{"compound": "amorphous HfO2 film surface with an areal OH density of 6.7/nm²", "system": "reaction Hf(NMe2)4 → HfC8H24N4(H)* (in which the surface's O-H bond parts, with what it took from the surface in brackets; Hf(NMe2)4 = tetrakis(dimethylamido)hafnium) at a full inhibitor layer of benzoic acid (bound by PhCOOH + OH* → C7H5O2* + H2O; 5.0 per nm²), slab cell with a surface area of 1.19 nm²", "method": "optB88-vdW//r2SCAN+rVV10", "remark": "not checked against measurements; a surface atom is drawn up, over an unknown barrier; from a constrained structure, not a true saddle; one patch of a glass that a learned potential made", "TS energy relative to separated reactants [eV]": 2.80, "activation barrier relative to the adsorbed state [eV]": 3.82}
{"compound": "bare Cu(111) slab", "system": "reaction Ru(EtCp)2 → C14H17Ru* + H* (by C-H scission; Ru(EtCp)2 = bis(ethylcyclopentadienyl)ruthenium) at a full inhibitor layer of 1,2,4-triazole (bound by triazole → C2H2N3* + ½ H2; 5.4 per nm²), slab cell with a surface area of 1.48 nm²", "method": "optB88-vdW//r2SCAN+rVV10", "remark": "not checked against measurements; a lower path may exist; the inhibitors move aside, over an unknown barrier", "TS energy relative to separated reactants [eV]": 1.26, "activation barrier relative to the adsorbed state [eV]": 2.34, "ΔETS = ETS(with inhibitor) − ETS(without inhibitor), best site on each surface [eV]": 1.08}